Crystal & Symmetry & Case & Theory & Remark & Result & experiment \\
\hline
Cu & Fm-3m, No. 225 & (110)-oriented surface, 14.2 Å slab & DFT (PBEsol) & - & DOS near E_F (about ±0.2 eV) 0.304 states/eV per atom & - \\
W4Mo3 & I4/mmm & - & r2SCAN meta-GGA & - & DOS near E_F (about ±0.4 eV) 0.495 states/eV per atom & - \\
SnPtS2Se2 & C2/m & - & PBE+D3(BJ) & - & bulk modulus B_0 38 GPa & - \\
TaScC2 & R-3m, No. 166 & (11-20)-oriented surface, 4.8 Å slab & DFT (PBE) & doubtful: it includes the strain energy of another functional's geometry & surface energy σ 3.4 J/m^2 & - \\
ZrHfSi2O8 & I-4, No. 82 & - & LAK & - & calculated largest energy gap near the Fermi level 4.867 eV; calculated energy gap between occupied and unoccupied states 4.867 eV & - \\
Cd2PCl & - & (11-20) film, about 9 Å thick (on the ordered crystal's own axes) & DFT (PBE) & - & electron affinity 4.4 eV & - \\
TiHfSi4 & Amm2, No. 38 & (010)-oriented surface, 5.4 Å slab & r2SCAN meta-GGA & doubtful & DOS near E_F (about ±0.2 eV) 0.771 states/eV per atom & - \\
TiMgCs2Br6 & P-3m1, No. 164 & - & SCAN & doubtful: the cell and its end members may not have kept one structure & mixing enthalpy with respect to P63/mmc CsTiBr3 and P63/mmc CsMgBr3 15.56 meV per atom & - \\
ZnAu5Pt6 & P-6m2, No. 187 & - & LDA+SOC & - & DOS near E_F (about ±0.4 eV) 0.532 states/eV per atom & - \\
W3MoS6O2 & Cm & - & PBE+D3(BJ) & - & S–neighbour distance averaged over the 3 closest atoms 2.397 Å; O–neighbour distance averaged over the 3 closest atoms 2.082 Å & - \\
rutile GeO2 & P42/mnm, No. 136 & (001)-oriented surface, 4.3 Å slab & DFT (PBEsol) & doubtful & mean distance to the closest neighbouring atom 1.800 Å; shortest nearest-neighbor distance 1.784 Å & - \\
Na5Cl3I2 & C2/m, No. 12 & (100)-oriented surface, 12.3 Å slab & DFT (PBE) & - & mean distance to the closest neighbouring atom 2.779 Å; extent of the slab's atomic coordinates along the surface normal 12.12 Å; shortest nearest-neighbor distance 2.598 Å & - \\
Au10SbAs & R32, No. 155 & - & DFT (PBEsol) & - & E_f 0.1 eV/atom & - \\
Ga3AlAs4 & Pm-3m, No. 221 & - & DFT (PBE) & doubtful & DOS near E_F (about ±0.4 eV) 0.495 states/eV per atom & - \\
C15 MgZn2 & Fd-3m & neutral Mg vacancy, 24-atom cell & DFT (PBEsol) & - & average outward breathing displacement of the defect's nearest neighbours -0.028 Å; maximum host-atom displacement 0.150 Å & - \\
InAlNSb & P3m1 & - & DFT (PBEsol) & - & DOS near E_F (about ±0.2 eV) 0.235 states/eV per atom; Hill-averaged shear modulus G_H 22.31 GPa; E_Hill 60.45 GPa; elastic stiffness constant C11 94.09 GPa; elastic stiffness constant C12 56.32 GPa; elastic stiffness constant C13 46.99 GPa & - \\
MgLa3 & Pm-3m, No. 221 & (111)-oriented surface, 8.7 Å slab & DFT (PBEsol) & - & mean distance to the closest neighbouring atom 3.475 Å; extent of the slab's atomic coordinates along the surface normal 5.737 Å; shortest nearest-neighbor distance 3.460 Å & - \\
Ge3SiO8 & P2/m, No. 10 & - & rev-vdW-DF2 & - & calculated largest energy gap near the Fermi level 1.653 eV; calculated energy gap between occupied and unoccupied states 1.653 eV & - \\
AuSbTe2 & R3m, No. 160 & (11-20)-oriented surface, 6.2 Å slab & DFT (PBE) & - & mean distance to the closest neighbouring atom 2.797 Å; extent of the slab's atomic coordinates along the surface normal 4.391 Å; shortest nearest-neighbor distance 2.688 Å & - \\
LiYSi & P-62m, No. 189 & (10-10)-oriented surface, 12.0 Å slab & DFT (PBEsol) & - & surface energy σ 1.5 J/m^2 & - \\
BiSbTe3 & - & neutral bismuth-on-antimony antisite defect in a sheet, 20-site supercell & DFT (PBEsol) & - & separation of the outermost nuclei along the surface normal 7.486 Å; average outward breathing displacement of the defect's nearest neighbours 0.059 Å; maximum host-atom displacement 0.086 Å & - \\
GeSiO4 & Cmmm & (010) surface, 6.1 Å film & DFT (PBEsol) & - & ionization energy 8.0 eV & - \\
InNaS2 & R-3m, No. 166 & (11-20)-oriented surface, 3.8 Å slab & HSE06@PBE & - & calculated E_g 3.5 eV & bulk InNaS2 (R-3m): band gap 2.3 eV \\
L12 Zn3Ti & Pm-3m, No. 221 & (111)-oriented surface, 8.9 Å slab & DFT (PBE) & doubtful: it includes the strain energy of another functional's geometry & surface energy σ 1.4 J/m^2 & - \\